DFT results

crystal	space group	case	functional	result
TlBiZr₂S₆	P2₁/m	spin-restricted	r2SCAN+rVV10	atomic volume 23.7 Å³ per atom
V2CoH6	Immm	-	r2SCAN meta-GGA	atomic volume 6.3 Å³ per atom
VZnC	C2/m	-	r2SCAN meta-GGA	density 6.49 g/cm3; decomposition energy (negative if stable) 85 meV/atom; energy of cohesion 4.91 eV atom⁻¹; density of states at the Fermi energy 0.43 per eV per atom
AlSi₅B₂₃	P1	-	r2SCAN+rVV10	net magnetic moment μ 0.00 Bohr magnetons per atom
MnMoTeO₆	P2₁2₁2	-	r2SCAN meta-GGA	net magnetic moment μ 0.00 Bohr magnetons per atom
Ti₂Se₅	C2/m	-	r2SCAN+rVV10	atomic volume 23.0 Å³ per atom
Na3MoO5	I4/mmm	-	r2SCAN+rVV10	net magnetic moment μ 0.00 Bohr magnetons per atom
ordered CuSe₀.₂S₀.₈	I4/mmm	-	r2SCAN+rVV10	atomic volume 14.6 Å³ per atom